Calculated properties

| compound | symmetry | method | remark | energy of mixing from Cs2PbSnBr6 and Cs2PbSnI6 in the P4/mmm structure [meV/atom] |
|---|---|---|---|---|
| Cs2PbSnIBr5 | Pmmm, #47 | PBEsol | doubtful: the cell and its end members may not have kept one structure | 11.95 |
| Cs2PbSnI4Br2 | Pmmm, #47 | PBEsol | doubtful: the cell and its end members may not have kept one structure | 16.02 |